Calculated properties

formula, system, functional, remark, result
amorphous phase of In-Ga-Zn-O with 3:1:2 cation stoichiometry, "In atom (bonded to 5 O at 2.04 to 2.33 Å), quenched structure 3, no defects", r2SCAN, "such values missed their lab check, which had only other elements; a learned potential made the glass", indium-115 quadrupolar coupling C_Q -294 MHz; EFG asymmetry parameter η 0.73
amorphous phase of In-Ga-Zn-O with 2:2:1 cation stoichiometry, "In atom (bonded to 6 O at 2.11 to 2.29 Å), quenched structure 7, no defects", r2SCAN with semicore states, "such values missed their lab check, which had only other elements; a learned potential made the glass", indium-115 quadrupolar coupling C_Q -207 MHz
low-density amorphous InGaZnO4 (5.24 g/cm³), "In atom (bonded to 5 O; 3.61 Å from the defect) at interstitial H (charge -1; as a hydroxyl; nearest metals Zn at 2.5 Å, In at 2.5 Å, In at 2.6 Å, Zn at 2.6 Å and In at 3.6 Å)", HSE06 on r2SCAN geometries, "such values missed their lab check, which had only other elements; a learned potential made the glass; metals trap two of the electrons, and in HSE06 such forms are almost never as stable as charge +1; includes a lasting rearrangement of the glass", indium-115 quadrupolar coupling C_Q -392 MHz
amorphous In-Ga-Zn oxide (In:Ga:Zn = 2:1:1), "In atom (bonded to 5 O at 2.03 to 2.47 Å), defect-free, quenched sample 1", r2SCAN, "such values missed their lab check, which had only other elements; a learned potential made the glass", indium-115 quadrupolar coupling C_Q -314 MHz; EFG asymmetry parameter η 0.41
amorphous oxide of In and Zn in the atomic ratio 2:1, "In atom (neighbours O at 2.15, 2.15, 2.22, 2.33 and 2.44 Å; H at 1.91 Å; nearest metal Zn at 3.16 Å; 1.91 Å from the defect) at interstitial H (charge -1; as H on metal; nearest metals In at 1.9 Å, In at 2.1 Å, In at 3.6 Å, In at 3.7 Å and In at 3.8 Å)", LAK on r2SCAN geometries, "such values missed their lab check, which had only other elements; a learned potential made the glass; usually not the lowest form at this charge", indium-115 quadrupolar coupling C_Q 244 MHz; EFG asymmetry parameter η 0.41
amorphous oxide of In and Zn in the atomic ratio 1:3, "In atom (bonded to 6 O; 3.43 Å from the defect) at interstitial H (charge -1; as H on metal; nearest metals Zn at 1.8 Å, Zn at 1.9 Å, In at 2.1 Å, Zn at 2.9 Å and Zn at 3.0 Å)", r2SCAN, "such values missed their lab check, which had only other elements; a learned potential made the glass; usually not the lowest form at this charge; the sign means little, as η is near 1", indium-115 quadrupolar coupling C_Q 162 MHz; EFG asymmetry parameter η 0.96
amorphous phase of In-Ga-Zn-O with 10:1:1 cation stoichiometry, "In atom (bonded to 5 O; 3.70 Å from the defect) at interstitial H (charge -1; as a hydroxyl; nearest metals In at 2.4 Å, In at 2.5 Å, In at 2.6 Å, In at 2.9 Å and In at 3.1 Å)", LAK on r2SCAN geometries, "such values missed their lab check, which had only other elements; a learned potential made the glass; it may ionize in a larger cell; metals trap two of the electrons, and in HSE06 such forms are almost never as stable as charge +1", indium-115 quadrupolar coupling C_Q 128 MHz
a-In2O3, "In atom (bonded to 5 O at 2.06 to 2.18 Å), quenched structure 1, no defects", r2SCAN, "such values missed their lab check, which had only other elements; a learned potential made the glass", indium-115 quadrupolar coupling C_Q 199 MHz; EFG asymmetry parameter η 0.83
amorphous phase of In-Ga-Zn-O with 4:1:1 cation stoichiometry, "In atom (bonded to 6 O at 2.11 to 2.32 Å), quenched structure 4, no defects", LAK on r2SCAN geometries, "such values missed their lab check, which had only other elements; a learned potential made the glass", indium-115 quadrupolar coupling C_Q -213 MHz
amorphous phase of In-Ga-Zn-O with 3:1:1 cation stoichiometry, "In atom (bonded to 5 O; to 6 O without the defect; 2.39 Å from the defect) at an O vacancy (charge +2; the missing O was bonded to 2 In, 1 Ga and 1 Zn; nearest metals Zn at 2.1 Å, In at 2.4 Å, Ga at 2.5 Å, In at 2.7 Å and Zn at 3.3 Å)", LAK on r2SCAN geometries, "such values missed their lab check, which had only other elements; a learned potential made the glass; includes a lasting rearrangement of the glass", indium-115 quadrupolar coupling C_Q -157 MHz
amorphous phase of In-Ga-Zn-O with 4:2:3 cation stoichiometry, "In atom (bonded to 5 O; 3.86 Å from the defect) at an O vacancy (charge +2; the missing O was bonded to 1 In, 1 Ga and 2 Zn; nearest metals Zn at 2.3 Å, Zn at 2.3 Å, Ga at 2.9 Å, Ga at 3.2 Å and In at 3.7 Å)", LAK on r2SCAN geometries, "such values missed their lab check, which had only other elements; a learned potential made the glass; includes a lasting rearrangement of the glass", indium-115 quadrupolar coupling C_Q 244 MHz
amorphous phase of In-Ga-Zn-O with 1:1:4 cation stoichiometry, "In atom (bonded to 5 O; 3.99 Å from the defect) at an O vacancy (charge 0; the missing O was bonded to 4 Zn; nearest metals Zn at 1.7 Å, Zn at 1.9 Å, Zn at 1.9 Å, Zn at 3.0 Å and In at 3.4 Å)", HSE06 on r2SCAN geometries, "such values missed their lab check, which had only other elements; a learned potential made the glass", indium-115 quadrupolar coupling C_Q -193 MHz
amorphous phase of In-Ga-Zn-O with 2:1:2 cation stoichiometry, "In atom (with a share of the trapped electrons; neighbours O at 2.10, 2.12, 2.12 and 2.64 Å; nearest metal In at 2.88 Å; 3.46 Å from the defect) at an O vacancy holding one H (charge -1; as H on metal; the missing O was bonded to 2 In, 1 Ga and 1 Zn; nearest metals Zn at 1.9 Å, In at 2.0 Å, In at 2.5 Å, Ga at 2.6 Å and Zn at 3.2 Å)", HSE06 on r2SCAN geometries, "such values missed their lab check, which had only other elements; a learned potential made the glass; metals trap two of the electrons, and in HSE06 such forms are almost never as stable as charge +1", indium-115 quadrupolar coupling C_Q 192 MHz; EFG asymmetry parameter η 0.74
amorphous phase of In-Ga-Zn-O with 1:3:2 cation stoichiometry, "In atom (neighbours O at 2.05, 2.10 and 2.20 Å; H at 1.79 and 1.99 Å; nearest metal Zn at 3.08 Å; 1.58 Å from the defect) at an O vacancy holding two H (charge 0; as two H on metals; the missing O was bonded to 2 In, 1 Ga and 1 Zn; nearest metals In at 1.6 Å, Ga at 1.8 Å, Zn at 2.7 Å, In at 3.3 Å and Ga at 3.8 Å)", HSE06 on r2SCAN geometries, "such values missed their lab check, which had only other elements; a learned potential made the glass; the structure isn't a minimum in HSE06; includes a lasting rearrangement of the glass", indium-115 quadrupolar coupling C_Q -189 MHz; EFG asymmetry parameter η 0.54
amorphous In-Ga oxide (In:Ga = 3:1), "In atom (bonded to 5 O at 2.07 to 2.32 Å) (the lower in coupling of 2 such), defect-free, quenched sample 4", r2SCAN, "such values missed their lab check, which had only other elements; a learned potential made the glass", indium-115 quadrupolar coupling C_Q -208 MHz; EFG asymmetry parameter η 0.61
amorphous oxide of In and Zn in the atomic ratio 1:1, "In atom (bonded to 6 O at 2.09 to 2.31 Å), quenched structure 3, no defects", HSE06 on r2SCAN geometries, "such values missed their lab check, which had only other elements; a learned potential made the glass", indium-115 quadrupolar coupling C_Q 228 MHz
amorphous phase of In-Ga-Zn-O with 3:2:1 cation stoichiometry, "In atom (bonded to 5 O; 2.58 Å from the defect) at interstitial H (charge +1; as a hydroxyl; nearest metals Ga at 2.4 Å, In at 2.6 Å, Zn at 2.6 Å, Ga at 2.8 Å and In at 3.1 Å)", HSE06 on r2SCAN geometries, "such values missed their lab check, which had only other elements; a learned potential made the glass; the sign means little, as η is near 1", indium-115 quadrupolar coupling C_Q -155 MHz
amorphous phase of In-Ga-Zn-O with 1:2:1 cation stoichiometry, "In atom (bonded to 6 O; 3.54 Å from the defect) at an O vacancy (charge +2; the missing O was bonded to 1 In and 2 Ga; nearest metals Ga at 2.1 Å, In at 2.4 Å, Ga at 2.5 Å, Ga at 3.2 Å and Ga at 3.4 Å)", HSE06 on r2SCAN geometries, "such values missed their lab check, which had only other elements; a learned potential made the glass", indium-115 quadrupolar coupling C_Q 340 MHz
amorphous phase of In-Ga-Zn-O with 2:1:3 cation stoichiometry, "In atom (bonded to 5 O; 3.98 Å from the defect) at an O vacancy (charge +2; the missing O was bonded to 2 In and 2 Zn; nearest metals Zn at 2.5 Å, Zn at 2.5 Å, In at 2.5 Å, In at 3.0 Å and Zn at 3.1 Å)", LAK on r2SCAN geometries, "such values missed their lab check, which had only other elements; a learned potential made the glass", indium-115 quadrupolar coupling C_Q 256 MHz